DFT results

an optimally tuned hybrid (PBE-based) predicts that K2ZnO2 [#72] has a tuned amount of Fock exchange in the short range of 26.1 % and a quadratic spread of the Wannier function used to tune the functional of 1.30 Å². an optimally tuned hybrid (PBE-based) predicts that ilmenite-type TlSbO3 has a tuned amount of Fock exchange in the short range of 48.4 % and a quadratic spread of the Wannier function used to tune the functional of 2.72 Å². an optimally tuned hybrid (PBE-based) gives CsGaS2-mC16 [C2/c] a tuned amount of Fock exchange in the short range of 31.5 % and a quadratic spread of the Wannier function used to tune the functional of 2.33 Å². an optimally tuned hybrid (PBE-based) predicts that Ag3RhCl6 [#146] has a tuned amount of Fock exchange in the short range of 37.1 % and a quadratic spread of the Wannier function used to tune the functional of 1.33 Å². an optimally tuned hybrid (PBE-based) gives YBi(PO4)2 [#119] a tuned amount of Fock exchange in the short range of 31.6 % and a quadratic spread of the Wannier function used to tune the functional of 0.86 Å².